Calculated properties

La₇Zn (Fm3̄m, cubic)
functional: SevenNet-0 (machine-learned potential)
lowest optical phonon at the zone centre (negative if imaginary): -56.77 cm⁻¹

Sr2SBr2 (C2/m)
functional: PET-MAD-S 1.6+D3(BJ) (machine-learned potential)
volume: 32 Å³ per atom

CuAl₅ (P4/mmm, tetragonal)
functional: LDA
volume: 15 Å³ per atom

InAl4As4Sb (Imm2)
functional: PET-MAD-S 1.6+D3(BJ) (machine-learned potential)
lowest optical phonon at the zone centre (negative if imaginary): 52.90 cm⁻¹
mean lattice thermal conductivity at 300 K: 23.64 W/(m K)
mean lattice thermal conductivity at 300 K with a single isotope of each element: 23.77 W/(m K)

LiNaMoO4 (I-4)
functional: r2SCAN50
computed smallest direct gap: 9.524 eV

ScSe2 (P-1)
functional: r²SCAN
computed band gap: 0.4 eV

LiFeTi2O6 (R3)
functional: Hartree-Fock
remark: not the ground state
elastic constant C44: 83.17 GPa
largest spin moment on one atom: 4.599 μB
Poisson's ratio (Hill average): 0.264
longitudinal speed of sound in a polycrystal: 8.822 km/s
transverse speed of sound in a polycrystal: 4.992 km/s
elastic Debye temperature: 762.7 K

CaHgZnS₃ (P3m1, trigonal)
functional: PBEsol
remark: doubtful
mean electronic relative permittivity: 6.771
long-wavelength refractive index (mean over directions): 2.602

V5Si (Cmmm), at 3 GPa
functional: HISS
computed band gap: 0.0 eV

ordered Al₀.₇₅Ga₀.₂₅P₀.₇₅As₀.₂₅ (Pmm2, orthorhombic)
functional: r²SCAN
static permittivity: 10

Ca3Nb2O8 (C2/m)
functional: PBEsol
energy of formation: -2.9 eV per atom

Sn₂Pb₃Se₂Te₃ (R3m, rhombohedral)
functional: HSE06
computed band gap: 0.6 eV

RuAl7 (Pmmm)
functional: PET-OMAD-S (machine-learned potential)
bulk modulus: 103 GPa

In₂B₂AsSb₃ (P4̄m2, tetragonal)
functional: PBEsol
energy of formation: 0.3 eV per atom

Cs₂BiF₆ (P3̄m1, trigonal)
functional: HSE06
elastic constant C44: 8.32 GPa
Poisson's ratio (Hill average): 0.308
longitudinal speed of sound in a polycrystal: 2.394 km/s
transverse speed of sound in a polycrystal: 1.262 km/s
elastic Debye temperature: 151.2 K

ordered Li₃As₀.₅Sb₀.₅ (P6̄m2, hexagonal)
functional: r²SCAN
lattice constant a: 4.515 Å
lattice constant c: 8.058 Å
density: 2.782 g/cm³
mean distance to the nearest neighbour: 2.595 Å